DFT results

Bi8 Se9 (No. 166) | SevenNet-l3i5+D3(BJ) (machine-learned potential) | shear modulus (Hill average): 15.00 GPa | Young's modulus (Hill average): 39.72 GPa | elastic constant C11: 64.57 GPa | elastic constant C12: 28.52 GPa | elastic constant C13: 29.42 GPa | elastic constant C33: 42.28 GPa
Co1 Ir1 Ni1 Si6 (No. 107), at 6 GPa | PBE | theoretical band gap: 0.00 eV
Nb2 Se5 (No. 139) | SevenNet-l3i5 (machine-learned potential) | elastic constant C11: 52.96 GPa | elastic constant C12: 55.29 GPa | elastic constant C13: 31.54 GPa | elastic constant C33: 44.50 GPa | elastic constant C44: 5.90 GPa
Al2 N1 P1 (No. 160), -1.2% biaxial strain in the (0001) plane | LDA | volume: 14.4 Å³/atom